Calculated properties

Compound	Space group	Case	Theory	Substitution energy [eV]
GeSSe	P3m1	Sb on the Se site, 1 out of 9	PBE+D3(BJ)	0.18
rhombohedral SbI3	R-3	As substituting for Sb, 1 in 8	rev-vdW-DF2	0.62
InGaNSb	R3m	Si substituting for Ga, 1 in 7	MACE-MPA-0 (machine-learned potential)	-0.19
Zr3O	R-3c	C substituting for O, 1 in 8	MACE-MPA-0 (machine-learned potential)	4.16